crystal  space group  system  functional  remark  result
hexagonal TaAu2  P6/mmm  -  r2SCAN  -  Debye temperature from elastic constants 241.8 K
BaBiPO6  P312  -  r2SCAN  -  calculated density 5.967 g cm⁻³; ⟨d_NN⟩ 1.881 angstrom; lattice parameter along the a axis 5.157 angstrom; unit-cell parameter c 5.719 angstrom; ⟨d_NN⟩ (P site, 6-fold coordination) 1.732 angstrom
monoclinic Ni2CuAl4  C2/m  -  rev-vdW-DF2  doubtful: it includes the strain energy of another functional's geometry  ΔH_f -0.29 eV atom⁻¹
hexagonal Hf3IrAu2Al3  P-62m  at 12 GPa  r2SCAN  -  near-Fermi-level density of states (DOS, window half-width ≈ 0.2 eV) 0.406 states/eV per atom